Calculations on trigonal GaLiS₂ (P-3m1) (-1.5% biaxial strain in the (0001) plane) with HSE06 yield a calculated min. direct gap of 2.950 eV. When unstrained GaLiS2 (Pna21) is measured, the band gap is 4.15 eV.
Calculations on trigonal Ge₂SbGaTe₅ (P3m1) (P3m1 order with 30% unlike pairs) with PBE (remark: doubtful: it includes the strain energy of another functional's geometry) yield a ΔE relative to the P3m1 ordered structure (20% unlike pairs) of 0.393 meV atom⁻¹.
Calculations on YMg3Si2 (P6/mmm) (at 0.5 GPa) with LDA yield a calculated E_gap of 0.00 eV.
Calculations on BiSbSeTe2 (Cm) (+1.5% biaxial strain in the (001) plane) with HSE06@PBE yield a calculated min. direct gap of 0.603 eV.
Calculations on orthorhombic TaCr (Cmmm) with PBEsol (remark: without LO-TO splitting) yield a maximum zone-center phonon frequency (no LO-TO splitting) of 246 cm^-1.
With MEAM (force field), we obtain for L10 FePd (P4/mmm) (at 2.5 GPa) a softest optical mode frequency at q = 0 (negative if unstable) of 133.2 cm^-1.
Calculations on trigonal BaSiSb₂ (P3m1) (on the lattice of EuSiSb2) with PBEsol yield an average distance from each atom to its closest neighbor of 2.676 Å and an average nearest-neighbor distance at the 4-coordinate Ba site of 3.257 Å.
With PBEsol, we obtain for orthorhombic ordered Ge₀.₁Si₀.₉ (Imm2) an enthalpy of formation of 0.00 eV atom⁻¹.
Calculations on NbMoN2 (Pmm2) with WC yield a calculated E_gap of 0.00 eV.
Calculations on tetragonal MgAlCH (P4/mmm) (-0.75% uniaxial strain along [110]) with PBEsol yield a mean transverse normal strain of 0.234 %.
With SevenNet-0 (machine-learned potential), we obtain for orthorhombic ZrNb₂O₆ (Immm) a bulk modulus B of 204 GPa.
With LAK, we obtain for rhombohedral MnCuSe₂ (R-3m) a magnetization M of 1.00 μ_B/atom.